First-principles data

| Formula | Case | Functional | Remark | Result |
|---|---|---|---|---|
| amorphous In-Ga-Zn oxide (In:Ga:Zn = 2:1:3) | O atom (bonded to 2 In, 1 Ga and 1 Zn; 3.38 Å from the defect) at interstitial H (charge -1; as H on metal; nearest metals In at 1.7 Å, Ga at 2.6 Å, Zn at 2.7 Å, Ga at 2.8 Å and Zn at 3.1 Å) | r²SCAN | such values missed their lab check; a learned potential made the glass; usually not the lowest form at this charge; includes a lasting rearrangement of the glass | NQCC C_Q for ¹⁷O 1.28 MHz; ηQ 0.84 |
| a-InGaZnO₄ | O atom (bonded to 1 In, 1 Ga and 1 Zn at 1.83 to 2.06 Å), quenched structure 5, no defects | HSE06 on r2SCAN geometries | such values missed their lab check; a learned potential made the glass; the sign means little, as η is near 1 | NQCC C_Q for ¹⁷O -4.80 MHz |
| a-InGaZnO (In:Ga:Zn = 3:2:1) | O atom (bonded to 2 Ga and 2 Zn at 1.84 to 2.09 Å), quenched structure 1, no defects | HSE06 on r2SCAN geometries | such values missed their lab check; a learned potential made the glass | NQCC C_Q for ¹⁷O -2.61 MHz |
| a-InGaO (In:Ga = 2:1) | O atom (bonded to 3 In and 1 Ga at 1.95 to 2.39 Å), quenched structure 2, no defects | HSE06 on r2SCAN geometries | such values missed their lab check; a learned potential made the glass | NQCC C_Q for ¹⁷O 2.71 MHz |
| a-InGaZnO (In:Ga:Zn = 2:2:1) | O atom (bonded to 2 In and 1 Ga; 2.64 Å from the defect) at interstitial H (charge +1; as a hydroxyl; nearest metals Ga at 2.3 Å, Zn at 2.6 Å, Ga at 2.9 Å, In at 3.1 Å and Ga at 3.2 Å) | r²SCAN | such values missed their lab check; a learned potential made the glass; includes a lasting rearrangement of the glass | NQCC C_Q for ¹⁷O 3.84 MHz; ηQ 0.33 |
| a-InGaZnO (In:Ga:Zn = 1:4:1) | O atom (bonded to 3 Ga; to 2 In and 1 Ga without the defect; 2.61 Å from the defect) at interstitial H (charge -1; as a hydroxyl; nearest metals Ga at 2.4 Å, Ga at 2.5 Å, In at 2.6 Å, Ga at 2.7 Å and In at 2.9 Å) | r²SCAN | such values missed their lab check; a learned potential made the glass; metals trap two of the electrons, and in HSE06 such forms are almost never as stable as charge +1; includes a lasting rearrangement of the glass | NQCC C_Q for ¹⁷O 5.30 MHz; ηQ 0.19 |
| a-InGaZnO (In:Ga:Zn = 5:1:6) | O atom (bonded to 2 In and 2 Zn; 3.65 Å from the defect) at interstitial H (charge +1; as a hydroxyl; nearest metals Zn at 2.5 Å, In at 2.6 Å, In at 2.7 Å, In at 3.1 Å and Ga at 3.2 Å) | r²SCAN | such values missed their lab check; a learned potential made the glass | NQCC C_Q for ¹⁷O -3.10 MHz; ηQ 0.37 |
| a-In₂O₃ | O atom (bonded to 4 In at 2.05 to 2.24 Å), quenched structure 2, no defects | LAK on r2SCAN geometries | such values missed their lab check; a learned potential made the glass | NQCC C_Q for ¹⁷O -1.86 MHz |
| a-InGaZnO (In:Ga:Zn = 5:1:3) | O atom (bonded to 3 In and 1 Zn at 1.97 to 2.31 Å), quenched structure 3, no defects | HSE06 on r2SCAN geometries | such values missed their lab check; a learned potential made the glass | NQCC C_Q for ¹⁷O -1.87 MHz |
| a-InZnO (In:Zn = 1:1) | O atom (bonded to 2 In and 2 Zn; 2.69 Å from the defect) at an O vacancy holding one H (charge -1; as H on metal; the missing O was bonded to 4 In; nearest metals In at 1.9 Å, In at 2.1 Å, In at 2.3 Å, In at 2.6 Å and Zn at 3.1 Å) | HSE06 on r2SCAN geometries | such values missed their lab check; a learned potential made the glass; it may ionize in a larger cell; metals trap two of the electrons, and in HSE06 such forms are almost never as stable as charge +1 | NQCC C_Q for ¹⁷O -3.41 MHz |
| amorphous Ga2O3 | O atom (bonded to 3 Ga; 3.26 Å from the defect) at interstitial H (charge +1; as a hydroxyl; nearest metals Ga at 2.4 Å, Ga at 2.5 Å, Ga at 2.6 Å, Ga at 2.7 Å and Ga at 3.2 Å) | LAK on r2SCAN geometries | such values missed their lab check; a learned potential made the glass | NQCC C_Q for ¹⁷O 6.85 MHz |
| a-InGaZnO (In:Ga:Zn = 1:2:1) | O atom (bonded to 3 Ga; 3.10 Å from the defect) at an O vacancy holding one H (charge -1; as H on metal; the missing O was bonded to 1 In, 1 Ga and 1 Zn; nearest metals Ga at 1.7 Å, In at 2.1 Å, Zn at 2.5 Å, Ga at 2.9 Å and Ga at 3.1 Å) | LAK on r2SCAN geometries | such values missed their lab check; a learned potential made the glass; it may ionize in a larger cell; metals trap two of the electrons, and in HSE06 such forms are almost never as stable as charge +1 | NQCC C_Q for ¹⁷O 4.16 MHz |
| a-InGaZnO (In:Ga:Zn = 1:3:2) | O atom (neighbours Ga at 1.81 Å (which has 4 O), In at 2.11 Å (5 O), In at 2.34 Å (5 O); 2.06 Å from the defect) at an O vacancy (charge +2; the missing O was bonded to 1 In, 1 Ga and 1 Zn; nearest metals Zn at 1.7 Å, Ga at 2.0 Å, In at 2.3 Å, Ga at 2.6 Å and Ga at 2.8 Å) | r²SCAN | such values missed their lab check; a learned potential made the glass | NQCC C_Q for ¹⁷O 6.33 MHz; ηQ 0.41 |
| amorphous In-Zn oxide (In:Zn = 1:3) | O atom (bonded to 3 In and 1 Zn at 2.07 to 2.39 Å), defect-free, quenched sample 1 | r²SCAN | such values missed their lab check; a learned potential made the glass | NQCC C_Q for ¹⁷O -4.16 MHz; ηQ 0.79 |
| a-InGaZnO (In:Ga:Zn = 1:1:4) | O atom (bonded to 4 Zn; 3.15 Å from the defect) at an O vacancy holding two H (charge +2; as one H on metal and a hydroxyl; the missing O was bonded to 1 Ga and 2 Zn; nearest metals Ga at 1.8 Å, Zn at 1.9 Å, Zn at 2.9 Å, Ga at 3.3 Å and Zn at 3.4 Å) | LAK on r2SCAN geometries | such values missed their lab check; a learned potential made the glass | NQCC C_Q for ¹⁷O 1.54 MHz |
| a-InZnO (In:Zn = 1:2) | O atom (bonded to 1 In and 3 Zn; 2.64 Å from the defect) (the higher in coupling of 2 such) at an O vacancy holding one H (charge -1; as H on metal; the missing O was bonded to 2 In and 2 Zn; nearest metals Zn at 1.9 Å, Zn at 2.0 Å, In at 2.2 Å, In at 2.4 Å and Zn at 3.3 Å) | HSE06 on r2SCAN geometries | such values missed their lab check; a learned potential made the glass; it may ionize in a larger cell; metals trap two of the electrons, and in HSE06 such forms are almost never as stable as charge +1 | NQCC C_Q for ¹⁷O 2.70 MHz |